wurtzite AlN with substitutional Zn (4.17% of cations) and substitutional O (4.17% of anions), stress-free, one quasi-random Al46Zn2N46O2 cell, single domain by PBEsol (remark: the same calculation in r2SCAN+rVV10 missed its lab check) → piezoelectric coefficient d$_{33}$ 6.0 pm/V, piezoelectric coefficient d$_{31}$ -2.5 pm/V, piezoelectric coefficient d$_{15}$ -3.2 pm/V, effective d33,f of a film clamped by its substrate, along c 4.48 pm/V
wz-AlN:Ca,Si with 12.5% Ca and 12.5% Si as percentages of all cation sites, stress-free, one quasi-random Al36Ca6Si6N48 cell, single domain by HSE06 (remark: the same calculation in r2SCAN+rVV10 missed its lab check) → piezoelectric coefficient d$_{33}$ 6.2 pm/V, piezoelectric coefficient d$_{31}$ -2.6 pm/V, piezoelectric coefficient d$_{15}$ -3.6 pm/V, effective d33,f of a film clamped by its substrate, along c 4.45 pm/V
polar orthorhombic (Pca21) HfO2 with La on 3.12% of the cation sites and Ta on 3.12% of the cation sites, stress-free, one quasi-random Hf30LaTaO64 cell, single domain, axis 1 the long one and 3 along the polarization as counted from fluorite by r2SCAN (remark: not checked against measurements) → piezoelectric coefficient d$_{33}$ -1.8 pm/V, piezoelectric coefficient d$_{31}$ -4.8 pm/V, piezoelectric coefficient d$_{32}$ -1.4 pm/V, piezoelectric coefficient d$_{15}$ -3.6 pm/V, piezoelectric coefficient d$_{24}$ 7.0 pm/V, effective d33,f of a film clamped by its substrate, along c -3.54 pm/V
Gd-doped polar orthorhombic ZrO$_2$ (Pca2₁) with Gd on 12.5% of cation sites and charge-compensating vacancies on 3.12% of O sites, stress-free, one quasi-random Zr28Gd4O62 cell, single domain, axis 1 the long one and 3 along the polarization as counted from fluorite by LDA (remark: not checked against measurements; a more distorted form of the stress-free polar phase is lower) → piezoelectric coefficient d$_{33}$ -4.5 pm/V, piezoelectric coefficient d$_{31}$ 13.3 pm/V, piezoelectric coefficient d$_{32}$ -6.1 pm/V, piezoelectric coefficient d$_{15}$ 3.1 pm/V, piezoelectric coefficient d$_{24}$ 15.7 pm/V, effective d33,f of a film clamped by its substrate, along c -2.20 pm/V
wurtzite GaN with B on 6.25% of the cation sites, stress-free, one quasi-random Ga45B3N48 cell, single domain by r2SCAN (remark: the same calculation in r2SCAN+rVV10 missed its lab check) → piezoelectric coefficient d$_{33}$ 2.0 pm/V, piezoelectric coefficient d$_{31}$ -1.1 pm/V, piezoelectric coefficient d$_{15}$ -2.3 pm/V, effective d33,f of a film clamped by its substrate, along c 1.51 pm/V
Dy-doped wurtzite AlN with Dy on 4.17% of cation sites, stress-free, one quasi-random Al46Dy2N48 cell, single domain by r2SCAN+rVV10 (remark: this method missed its lab check) → piezoelectric coefficient d$_{33}$ 5.9 pm/V, piezoelectric coefficient d$_{31}$ -2.4 pm/V, piezoelectric coefficient d$_{15}$ -3.0 pm/V, effective d33,f of a film clamped by its substrate, along c 4.36 pm/V
wz-AlN:Mg,V with 33.3% Mg and 16.7% V as percentages of all cation sites, stress-free, one quasi-random Al24Mg16V8N48 cell, single domain by r2SCAN+rVV10 (remark: this method missed its lab check; functionals disagree widely) → piezoelectric coefficient d$_{33}$ 17.3 pm/V, effective d33,f of a film clamped by its substrate, along c 10.81 pm/V
polar orthorhombic (Pca21) Hf0.5Zr0.5O2 with Al on 3.12% of the cation sites, Sc on 3.12% of the cation sites and compensating vacancies on 1.56% of the O sites, stress-free, one quasi-random Hf15Zr15AlScO63 cell, single domain, axis 1 the long one and 3 along the polarization as counted from fluorite by r2SCAN+rVV10 (remark: not checked against measurements) → piezoelectric coefficient d$_{33}$ -2.1 pm/V, piezoelectric coefficient d$_{31}$ -3.3 pm/V, piezoelectric coefficient d$_{32}$ -2.3 pm/V, piezoelectric coefficient d$_{15}$ -2.7 pm/V, piezoelectric coefficient d$_{24}$ 8.5 pm/V, effective d33,f of a film clamped by its substrate, along c -3.74 pm/V
wz-AlN:Ca,Sn with 16.7% Ca and 16.7% Sn as percentages of all cation sites, stress-free, one quasi-random Al32Ca8Sn8N48 cell, single domain by r2SCAN (remark: the same calculation in r2SCAN+rVV10 missed its lab check) → piezoelectric coefficient d$_{33}$ 7.7 pm/V, piezoelectric coefficient d$_{31}$ -3.5 pm/V, piezoelectric coefficient d$_{15}$ -4.5 pm/V, effective d33,f of a film clamped by its substrate, along c 5.02 pm/V
polar orthorhombic (Pca21) Hf0.5Zr0.5O2 with Gd on 3.12% of the cation sites and Ta on 3.12% of the cation sites, stress-free, one quasi-random Hf15Zr15GdTaO64 cell, single domain, axis 1 the long one and 3 along the polarization as counted from fluorite by PBEsol (remark: not checked against measurements) → piezoelectric coefficient d$_{33}$ -2.4 pm/V, piezoelectric coefficient d$_{31}$ -2.9 pm/V, piezoelectric coefficient d$_{32}$ -2.3 pm/V, piezoelectric coefficient d$_{15}$ -2.9 pm/V, piezoelectric coefficient d$_{24}$ 8.7 pm/V, effective d33,f of a film clamped by its substrate, along c -4.06 pm/V
polar orthorhombic (Pca21) Hf0.5Zr0.5O2 with Ga on 12.5% of the cation sites and Ta on 12.5% of the cation sites, stress-free, one quasi-random Hf12Zr12Ga4Ta4O64 cell, single domain, axis 1 the long one and 3 along the polarization as counted from fluorite by PBEsol (remark: not checked against measurements; uncertain, as one strain is very soft; functionals disagree widely) → piezoelectric coefficient d$_{33}$ -2.2 pm/V
wurtzite Zn0.67Mg0.33O with uncompensated vacancies on 4.17% of the O sites, stress-free, one quasi-random Zn32Mg16O46 cell, single domain by PBEsol (remark: the same calculation in r2SCAN+rVV10 missed its lab check) → piezoelectric coefficient d$_{33}$ 15.1 pm/V, piezoelectric coefficient d$_{31}$ -6.6 pm/V, piezoelectric coefficient d$_{15}$ -9.3 pm/V, effective d33,f of a film clamped by its substrate, along c 7.95 pm/V
Ba-doped polar orthorhombic Hf$_{0.5}$Zr$_{0.5}$O$_2$ (Pca2₁) with Ba on 3.12% of cation sites and charge-compensating vacancies on 1.56% of O sites, stress-free, one quasi-random Zr16Hf15BaO63 cell, single domain, axis 1 the long one and 3 along the polarization as counted from fluorite by r2SCAN+rVV10 (remark: not checked against measurements) → piezoelectric coefficient d$_{33}$ -2.4 pm/V, piezoelectric coefficient d$_{31}$ -2.4 pm/V, piezoelectric coefficient d$_{32}$ -3.3 pm/V, piezoelectric coefficient d$_{15}$ -2.9 pm/V, piezoelectric coefficient d$_{24}$ 6.8 pm/V, effective d33,f of a film clamped by its substrate, along c -4.17 pm/V
Sc,Nb-codoped polar orthorhombic HfO$_2$ (Pca2₁) with 3.12% Sc and 3.12% Nb on the cation sites, stress-free, one quasi-random Hf30ScNbO64 cell, single domain, axis 1 the long one and 3 along the polarization as counted from fluorite by PBEsol (remark: not checked against measurements) → piezoelectric coefficient d$_{33}$ -1.9 pm/V, piezoelectric coefficient d$_{31}$ -2.9 pm/V, piezoelectric coefficient d$_{32}$ -1.9 pm/V, piezoelectric coefficient d$_{15}$ -2.8 pm/V, piezoelectric coefficient d$_{24}$ 7.7 pm/V, effective d33,f of a film clamped by its substrate, along c -3.43 pm/V
wz-GaN:Zn,W with 6.25% Zn and 2.08% W as percentages of all cation sites, stress-free, one quasi-random Ga44Zn3WN48 cell, single domain by HSE06 (remark: the same calculation in r2SCAN+rVV10 missed its lab check) → piezoelectric coefficient d$_{33}$ 2.6 pm/V, piezoelectric coefficient d$_{31}$ -1.4 pm/V, piezoelectric coefficient d$_{15}$ -2.8 pm/V, effective d33,f of a film clamped by its substrate, along c 1.91 pm/V
wz-AlN:Be,Sn with 12.5% Be and 12.5% Sn as percentages of all cation sites, stress-free, one quasi-random Al36Be6Sn6N48 cell, single domain by r2SCAN (remark: the same calculation in r2SCAN+rVV10 missed its lab check) → piezoelectric coefficient d$_{33}$ 5.8 pm/V, piezoelectric coefficient d$_{31}$ -2.4 pm/V, piezoelectric coefficient d$_{15}$ -2.5 pm/V, effective d33,f of a film clamped by its substrate, along c 4.34 pm/V
Ga-doped wurtzite Al$_{0.67}$Sc$_{0.33}$N with Ga on 16.7% of cation sites, stress-free, one quasi-random Al24Sc16Ga8N48 cell, single domain by HSE06 (remark: the same calculation in r2SCAN+rVV10 missed its lab check) → piezoelectric coefficient d$_{33}$ 19.0 pm/V, piezoelectric coefficient d$_{31}$ -6.9 pm/V, piezoelectric coefficient d$_{15}$ -2.5 pm/V, effective d33,f of a film clamped by its substrate, along c 10.64 pm/V
Sb-doped polar orthorhombic HfO$_2$ (Pca2₁) with Sb on 18.8% of cation sites and charge-compensating vacancies on 4.69% of O sites, stress-free, one quasi-random Hf26Sb6O61 cell, single domain, axis 1 the long one and 3 along the polarization as counted from fluorite by HSE06 (remark: not checked against measurements) → piezoelectric coefficient d$_{33}$ -1.1 pm/V, piezoelectric coefficient d$_{31}$ -7.6 pm/V, piezoelectric coefficient d$_{32}$ -1.5 pm/V, piezoelectric coefficient d$_{15}$ -11.2 pm/V, piezoelectric coefficient d$_{24}$ 3.1 pm/V, effective d33,f of a film clamped by its substrate, along c -3.10 pm/V
Ti-doped polar orthorhombic Hf$_{0.5}$Zr$_{0.5}$O$_2$ (Pca2₁) with Ti on 3.12% of cation sites, stress-free, one quasi-random Zr16Hf15TiO64 cell, single domain, axis 1 the long one and 3 along the polarization as counted from fluorite by LDA (remark: not checked against measurements) → piezoelectric coefficient d$_{33}$ -2.9 pm/V, piezoelectric coefficient d$_{31}$ -1.6 pm/V, piezoelectric coefficient d$_{32}$ -2.4 pm/V, piezoelectric coefficient d$_{15}$ -2.4 pm/V, piezoelectric coefficient d$_{24}$ 8.6 pm/V, effective d33,f of a film clamped by its substrate, along c -4.31 pm/V
In,Nb-codoped polar orthorhombic ZrO$_2$ (Pca2₁) with 3.12% In and 3.12% Nb on the cation sites, stress-free, one quasi-random Zr30InNbO64 cell, single domain, axis 1 the long one and 3 along the polarization as counted from fluorite by PBEsol (remark: not checked against measurements) → piezoelectric coefficient d$_{33}$ -2.4 pm/V, piezoelectric coefficient d$_{31}$ -3.2 pm/V, piezoelectric coefficient d$_{32}$ -2.9 pm/V, piezoelectric coefficient d$_{15}$ -3.4 pm/V, piezoelectric coefficient d$_{24}$ 9.8 pm/V, effective d33,f of a film clamped by its substrate, along c -4.40 pm/V
Sr-doped polar orthorhombic ZrO$_2$ (Pca2₁) with Sr on 3.12% of cation sites and charge-compensating vacancies on 1.56% of O sites, stress-free, one quasi-random Zr31SrO63 cell, single domain, axis 1 the long one and 3 along the polarization as counted from fluorite by r2SCAN+rVV10 (remark: not checked against measurements) → piezoelectric coefficient d$_{33}$ -2.6 pm/V, piezoelectric coefficient d$_{31}$ -1.9 pm/V, piezoelectric coefficient d$_{32}$ -3.9 pm/V, piezoelectric coefficient d$_{15}$ -3.0 pm/V, piezoelectric coefficient d$_{24}$ 7.7 pm/V, effective d33,f of a film clamped by its substrate, along c -4.48 pm/V
Ca-doped wurtzite Zn$_{0.67}$Mg$_{0.33}$O with Ca on 8.33% of cation sites, stress-free, one quasi-random Zn28Mg16Ca4O48 cell, single domain by PBEsol (remark: the same calculation in r2SCAN+rVV10 missed its lab check) → piezoelectric coefficient d$_{33}$ 21.4 pm/V, piezoelectric coefficient d$_{31}$ -9.3 pm/V, piezoelectric coefficient d$_{15}$ -11.3 pm/V, effective d33,f of a film clamped by its substrate, along c 9.77 pm/V
wurtzite-structure GaN with 12.5% cation-site occupancy by germanium and 4.17% charge-compensating metal-site vacancies, stress-free, one quasi-random Ga40Ge6N48 cell, single domain by PBEsol (remark: the same calculation in r2SCAN+rVV10 missed its lab check) → piezoelectric coefficient d$_{33}$ 2.9 pm/V, piezoelectric coefficient d$_{31}$ -1.4 pm/V, piezoelectric coefficient d$_{15}$ -3.4 pm/V, effective d33,f of a film clamped by its substrate, along c 2.23 pm/V
wurtzite AlN with Mg on 8.33% of the cation sites and Ta on 4.17% of the cation sites, stress-free, one quasi-random Al42Mg4Ta2N48 cell, single domain by r2SCAN (remark: the same calculation in r2SCAN+rVV10 missed its lab check) → piezoelectric coefficient d$_{33}$ 6.8 pm/V, piezoelectric coefficient d$_{31}$ -2.6 pm/V, piezoelectric coefficient d$_{15}$ -2.5 pm/V, effective d33,f of a film clamped by its substrate, along c 5.05 pm/V